First-principles data

r2SCAN on r2SCAN+rVV10 geometries predicts that the adsorbed product of the step O-H* + Ta(NMe2)5 → O-Ta(NMe2)4* + HNMe2 on hydroxylated (-111) surface of monoclinic HfO2 (2.3 terminal OH/nm², 2.3 bridging OH/nm², 2.3 H2O/nm²) (0.76 nm⁻² coverage) (remark: the product may have lower forms) has an adsorbate-induced vacuum level shift relative to the adsorbate-free surface of -0.45 eV.